DFT results

amorphous SiO₂ with 4.1 OH/nm², reaction O-H* + Zr(NMe2)4 → O-Zr(NMe2)3* + HNMe2 (Zr(NMe2)4 = tetrakis(dimethylamido)zirconium) at a full inhibitor layer of acetic acid (bound by AcOH + OH* → C2H3O2* + H2O; 3.4 per nm²), less one molecule per cell,, 1.45 nm² of surface per supercell by ωB97M-V//r2SCAN+rVV10 (remark: not checked against measurements; from a constrained structure, not a true saddle; one patch of a glass that a learned potential made; the slab has a lower form) -> energy of the transition state with respect to the separated reactants -0.91 eV, activation barrier from the adsorbed state 0.17 eV